| compound | space group | theory | result |
|---|---|---|---|
| (NH4)2MgF4 | P21/c | r2SCAN+rVV10 | density of states effective mass of holes 5.9 m0; valence band effective density of states Nv at room temperature 3.6e+20 cm^-3; splitting of the top two valence bands 0.18 eV |
| TiTaPt2 | Cmmm | r²SCAN | maximum ρλ over the transport axes 18.3 ×10⁻¹⁶ Ω m² |
| BaMg7Ag5 | Imm2 | r²SCAN | Im ε_inter at ħω = 3 eV 5.4; Im ε_inter at ħω = 5 eV 2.9 |
| K2AcPuO6 | P21/c | HSE | calculated band gap Eg 3.22 eV |
| SrVF5 | C2/c | r2SCAN+U shifted to the HSE06 gap | threshold energy for direct absorption of 1 per micrometer 6.30 eV; calculated blueshift of the absorption onset from the bandgap 2.62 eV; threshold energy for direct absorption of 10 per micrometer 7.37 eV; α_dir(589 nm) 0.00 per μm; ideal solar cell efficiency η (thickness L = 0.5 μm, direct absorption) 0.1 % |
| Ti3NiPd3As4 | Pm | r²SCAN | single-crystal elastic constant C11 180 GPa; single-crystal elastic constant C12 105 GPa; single-crystal elastic constant C13 98.0 GPa; single-crystal elastic constant C22 196 GPa; single-crystal elastic constant C23 119 GPa; single-crystal elastic constant C33 255 GPa |
| Ba2(HF2)(PF6)F2 | P-1 | r2SCAN shifted to the HSE06 gap | refractive index n (λ → ∞) 1.45; high-frequency relative permittivity 2.09; refractive index at 589 nm 1.45; long-wavelength birefringence 0.037; birefringence at 589 nm 0.038; V-number 110 |
| RbBiCdSe3 | P21/m | r2SCAN+rVV10 | band center ε_4d − E_VBM of occupied Cd states -7.92 eV; per-atom electron population of the occupied Se(4p) states 4.9; band center ε_4p − E_VBM of occupied Se states -1.59 eV |
| Sr3Ga10TiO20 | C2/m | r²SCAN | E_above_hull 15 meV per atom; cohesive energy 5.23 eV atom⁻¹; calculated density 5.04 g/cm3 |
| V8Mn | I4/mmm | r²SCAN | shear modulus G 28.3 GPa; Young's modulus of elasticity 79.6 GPa; Poisson's ratio σ 0.41; calculated density 6.60 g/cm3; incompressibility K 142 GPa; universal anisotropy 5.3 |
| Li2NpSnSe4 | P2/m | r²SCAN | per-atom electron population of the occupied Se(4p) states 4.7; band center ε_4p − E_VBM of occupied Se states -2.89 eV |
| NaPb2PuBr8 | P-1 | r2SCAN+rVV10 shifted to the HSE06 gap | refractive index at 589 nm in a direction 37° from the b axis 1.92; refractive index at 589 nm in a direction 37° from the a axis 1.93; n (E ∥ c, λ = 589 nm) 1.94 |